First-principles data

With PBEsol on HSE06 geometries, we obtain for In_Hf in hafnium oxide (HfO2) (Pca21, orthorhombic) (charge -2, spin 1/2, about C1 symmetry, nucleus: O with 2 Hf at 1.97 to 2.06 Å and 1 In at 2.29 Å, 2.29 Å from the atom with the most spin) (remark: this charge is never the stable one; the electron may be partly the host's own) a ¹⁷O isotropic hyperfine coupling constant of -46.6 MHz, a ¹⁷O anisotropic HFCC A_aniso (A∥ = A_iso + 2A_aniso) of -5.14 MHz, a ¹⁷O quadrupole coupling constant of 1.61 MHz and a net spin within the atom's Voronoi cell of 0.047 electrons.

With PBEsol on HSE06 geometries, we obtain for Na_Mg in magnesium oxide (MgO) (Fm-3m, cubic) (charge 0, spin 1/2, about Cs symmetry, nucleus: O with 6 Mg at 2.09 to 2.14 Å, 2.88 Å from the atom with the most spin) (remark: HSE06, which gave the structure, may spread the hole too far; its structure isn't quite that of the measured centre) a ¹⁷O isotropic hyperfine coupling constant of -1.36 MHz, a ¹⁷O anisotropic HFCC A_aniso (A∥ = A_iso + 2A_aniso) of -6.93 MHz, a ¹⁷O quadrupole coupling constant of -0.72 MHz and a net spin within the atom's Voronoi cell of 0.044 electrons.

Calculations on a nearest-neighbor Hf_Al–Ge_Al pair in α-alumina (R-3c, rhombohedral) (charge +1, spin 1/2, about C3 symmetry, nucleus: O with 2 Al at 1.83 Å and 1 Hf at 2.06 Å, 2.34 Å from the atom with the most spin, mean of 3 alike) with HSE06 (remark: this charge is never the stable one) yield a ¹⁷O isotropic hyperfine coupling constant of -76.9 MHz, a ¹⁷O anisotropic HFCC A_aniso (A∥ = A_iso + 2A_aniso) of -18.2 MHz, a ¹⁷O quadrupole coupling constant of -2.49 MHz, an electric field gradient asymmetry parameter of 0.88, a net spin within the atom's Voronoi cell of 0.113 electrons and a local s-channel spin population (PAW-sphere projection) of 0.009 electrons.

Calculations on W_Ge in rutile germanium dioxide (P42/mnm, tetragonal) (charge +1, spin 1/2, about D2h symmetry, nucleus: O with 2 Ge at 1.89 to 1.94 Å and 1 W at 1.94 Å, 1.94 Å from the atom with the most spin, mean of 4 alike) with HSE06 yield a ¹⁷O isotropic hyperfine coupling constant of 4.57 MHz, a ¹⁷O anisotropic HFCC A_aniso (A∥ = A_iso + 2A_aniso) of -2.89 MHz, a ¹⁷O quadrupole coupling constant of 4.13 MHz, an electric field gradient asymmetry parameter of 0.83, a net spin within the atom's Voronoi cell of 0.031 electrons and a local s-channel spin population (PAW-sphere projection) of -0.001 electrons.

Calculations on a nearest-neighbor Zr_Y–Zr_Y pair in C-type yttrium oxide (charge -1, spin 1/2, on the Y site with 6 O at a mean 2.28 Å and the Y site with 6 O at a mean 2.28 Å, about C1 symmetry, nucleus: O with 2 Zr at 2.16 to 2.33 Å and 2 Y at 2.27 to 2.30 Å, 2.16 Å from the atom with the most spin) with r2SCAN on HSE06 geometries (remark: in a test radical the isotropic part was over 25% off the all-electron value) yield a ¹⁷O isotropic hyperfine coupling constant of -9.36 MHz and a ¹⁷O anisotropic HFCC A_aniso (A∥ = A_iso + 2A_aniso) of -3.73 MHz.

Calculations on Ag on Si's site in α-quartz SiO2 (P3221) (charge +1, spin 1, about C1 symmetry, nucleus: O with 1 Si at 1.70 Å and 1 Ag at 2.23 Å, with the most spin) with PBEsol on HSE06 geometries (remark: a lower, rearranged state exists; may be spin-contaminated) yield a ¹⁷O isotropic hyperfine coupling constant of -6.59 MHz, a ¹⁷O anisotropic HFCC A_aniso (A∥ = A_iso + 2A_aniso) of -23.4 MHz, a ¹⁷O quadrupole coupling constant of -0.25 MHz and a net spin within the atom's Voronoi cell of 0.601 electrons.

Calculations on a nearest-neighbor Vac_O–P_Si pair in hafnon (hafnium silicate) (charge 0, spin 1/2, about Cs symmetry, nucleus: O with 1 P at 1.64 Å and 2 Hf at 2.14 to 2.24 Å, 4.3 Å from the atom with the most spin, mean of 2 alike) with HSE06 (remark: this charge is never the stable one) yield a ¹⁷O isotropic hyperfine coupling constant of -36.2 MHz, a ¹⁷O anisotropic HFCC A_aniso (A∥ = A_iso + 2A_aniso) of -4.67 MHz, a ¹⁷O quadrupole coupling constant of -4.77 MHz, an electric field gradient asymmetry parameter of 0.66, a net spin within the atom's Voronoi cell of 0.030 electrons and a local s-channel spin population (PAW-sphere projection) of 0.004 electrons.

Calculations on Hg_Ti in rutile titanium dioxide (P42/mnm, tetragonal) (charge -1, spin 1/2, about Ci symmetry, nucleus: O with 3 Ti at 1.93 to 1.99 Å, 4.59 Å from the atom with the most spin, mean of 4 alike) with r2SCAN on HSE06 geometries (remark: this charge is never the stable one; in a test radical the isotropic part was over 25% off the all-electron value) yield a ¹⁷O isotropic hyperfine coupling constant of -2.82 MHz and a ¹⁷O anisotropic HFCC A_aniso (A∥ = A_iso + 2A_aniso) of -2.65 MHz.